Computed values

gaseous WEtCl5 (name: pentachloro(ethyl)tungsten) was studied in G0W0@ωB97X-D3(BJ)//ωB97X-D3(BJ) (remark: not checked against measurements), where its IE of occupied level 1, numbered from the top with degenerate levels merged equals 10.1 eV, its IE of occupied level 2, numbered from the top with degenerate levels merged equals 10.9 eV, its IE of occupied level 3, numbered from the top with degenerate levels merged equals 11.4 eV, its IE of occupied level 4, numbered from the top with degenerate levels merged equals 11.7 eV, its IE of occupied level 5, numbered from the top with degenerate levels merged equals 12.3 eV and its IE of occupied level 6, numbered from the top with degenerate levels merged equals 12.5 eV.
Within G0W0@ωB97X-D3(BJ)//ωB97X-D3(BJ), gaseous SeH(NHtBu) (name: (tert-butylamido)hydridoselenium) is found to have an IE of occupied level 1, numbered from the top with degenerate levels merged of 8.9 eV, an IE of occupied level 2, numbered from the top with degenerate levels merged of 9.4 eV, an IE of occupied level 3, numbered from the top with degenerate levels merged of 11.5 eV, an IE of occupied level 4, numbered from the top with degenerate levels merged of 12.1 eV, an IE of occupied level 5, numbered from the top with degenerate levels merged of 12.5 eV and an IE of occupied level 6, numbered from the top with degenerate levels merged of 13.2 eV.